Calculated properties

DFT-HSE06 predicts that VTa5 in P-3m1, no. 164 has a frequency of the lowest Γ-point optical mode (negative values denote imaginary frequencies) of 81.64 cm⁻¹.